Calculated properties

ordered Hg0.5Cd0.5Te (space group R3m, #160), point defect Vac_Hg (q = 0), Hg-rich; r²SCAN+rVV10; defect formation enthalpy ΔH_f: 1.39 eV
La2SiO5 (space group P21/c, #14), point defect Vac_La (q = 0), 4e (0.01, 0.12, 0.23), La-rich environment; DFT (r2SCAN); defect formation enthalpy ΔH_f: 12.87 eV